Computed values

compound; symmetry; system; method; remark; static dielectric constant ε0; lab value
orthorhombic titanium orthosilicate (TiSiO4); Cmmm, No. 65; -; DFT-PBEsol; doubtful; 102; Ti0.5Si0.5O2 (alloy): static permittivity 23 (sol-gel film calcined at 600 C, 0.5 kHz to 13 MHz, approximate)
ZrSiC2; P63mc; -; DFT-r2SCAN; -; 18; -
trigonal rubidium hexafluoroplatinate(IV) (Rb2PtF6); P-3m1, No. 164; +1.5% shear strain between [11-20] and [1-100]; DFT-r2SCAN; -; 5; -
wurtzite CdS; P63mc; -; DFT-PBEsol; doubtful; 10; static permittivity 9.12 (wurtzite, one of two listed values)
tetragonal sodium thiophosphate (Na3PS4); P-42_1c, No. 114; at 6 GPa; DFT (LDA); -; 8; -
Sc4GaN5; Immm; -; DFT-PBEsol; doubtful; 69; -
cubic BZO; Pm-3m, No. 221; -; DFT-PBEsol; doubtful; 58; static permittivity 43 (perovskite, 298 K)
cubic cesium iodide (CsI); Fm-3m, No. 225; +3% biaxial strain in the (111) plane, other dimensions held; DFT-PBEsol; -; 6; unstrained CsI (Pm-3m): static permittivity 6.31